crystal  symmetry  case  theory  remark  E_form [eV]
rhombohedral Ca4In4SbAs3  R3m  neutral arsenic vacancy, relative to the pure elements, supercell of 24 atoms  LAK  doubtful: it includes the strain energy of another functional's geometry  2.40
orthorhombic In4PAs2Sb  Pmm2  neutral indium vacancy (next to 2 As and 2 P), relative to the pure elements, supercell of 32 atoms  PBE  doubtful  3.12